Compound & Symmetry & Method & Energy of mixing ΔE$_{mix}$ (reference states: Al$_{5}$N$_{3}$O$_{3}$ and Ga$_{5}$N$_{3}$O$_{3}$, both in space group Pmm2) [meV/atom] \\
\hline
AlGa$_{4}$N$_{3}$O$_{3}$ & Pmm2, No. 25 & DFT (LDA) & 40.74 \\
Al$_{2}$Ga$_{3}$N$_{3}$O$_{3}$ & Pmm2, No. 25 & vdW-DF-cx & 21.17 \\